Formula	Symmetry	System	Functional	Volume [Å³/atom]
Sn3Si7	R3m	-2.4% biaxial strain in the (0001) plane	LDA	22
LaBi2AlO6	R3	-	PBEsol	14
Y3Cu2	P6_3/m	biaxially strained by +1% in the (11-20) plane	PET-OMat-S (machine-learned potential)	24
In2GaAlN4	P3m1	-	revPBE	14